{"formula": "Mg3Zn3S5Se", "sg": "P3m1", "case": "P(S) (site 4 of 5), 5% P", "xc": "PBE", "remark": "doubtful: the moment doesn't fit the electron count, so bands are partly filled on this k-mesh", "cell spin magnetic moment [μB]": 0.779, "highest spin magnetic moment among all atomic sites [μB]": 0.250}
{"formula": "ScVSi2", "sg": "Pmn2_1", "case": "neutral vanadium antisite on the Si site (next to 4 Sc, 2 Si and 3 V), 32-atom cell", "xc": "rev-vdW-DF2", "remark": "doubtful", "cell spin magnetic moment [μB]": 0.003, "highest spin magnetic moment among all atomic sites [μB]": 0.002}